Simulation summary

AuTaBr6 in R-3 (at 8 GPa) was studied in mTASK, where its effective mass of electrons equals 0.85 m₀.
C₁₆H₁₂O₂ in P2₁ was studied in DFT (LDA) (remark: doubtful), where its effective mass of electrons equals 4.76 m₀.
BaMgF4 in Cmcm (+1% uniaxial strain along [010]) was studied in DFT-r2SCAN, where its effective mass of electrons equals 0.51 m₀.
GeH4 in I-43m was studied in SCAN+rVV10, where its effective mass of electrons equals 5.22 m₀.
Within SCC-DFTB+LJ (tight binding), C₁₈H₁₂N₄ in P1̄ (under 2 GPa pressure) is found to have an effective mass of electrons of 2.39 m₀.
Within EV93, In₂CaSiO₆ in Cc ((001) plane strained biaxially by -1.2%) is found to have an effective mass of electrons of 0.39 m₀.
GaIn₃Se₃S in R3m (+1.2% shear deformation between [112̄0] and [0001]) was studied in rev-vdW-DF2 (remark: doubtful: the gap is so narrow that the bands may be inverted), where its effective mass of electrons equals 0.06 m₀.
TeSe₃O in P1 ((001) plane strained biaxially by +3%) was studied in DFT-PBEsol, where its effective mass of electrons equals 0.65 m₀.